Calculated properties

* Ba2 O6 Ru1 Ta1 (No. 123), +2% biaxial strain in the (001) plane: SCAN DOS within ~0.2 eV of EF 0.476 states/eV per atom, maximum spin magnetic moment on a single atom 0.000 μB
* O4 Ta1 V1 (No. 65), at 5 GPa: PBEsol (remark: doubtful) DOS within ~0.2 eV of EF 0.553 states/eV per atom
* Ni1 Si2 Zr1 (No. 31), -0.5% biaxial strain in the (010) plane: SCAN DOS within ~0.2 eV of EF 0.271 states/eV per atom
* Ga2NP (P-6m2), on the lattice of Al2NP: SCAN (remark: doubtful) DOS within ~0.2 eV of EF 0.032 states/eV per atom
* Mg1 Se4 Zn3 (No. 221): LDA (remark: doubtful) DOS within ~0.2 eV of EF 0.243 states/eV per atom
* Au2PbPSb (Amm2): PBEsol DOS within ~0.2 eV of EF 0.357 states/eV per atom
* In1 Mg5 (No. 189), +0.8% biaxial strain in the (0001) plane: PBEsol (remark: doubtful) DOS within ~0.2 eV of EF 0.432 states/eV per atom
* Fe3Sn (P63/mmc), no spin: PBEsol DOS within ~0.2 eV of EF 2.958 states/eV per atom, energy difference E − E(FM start) 371.2 meV per Fe atom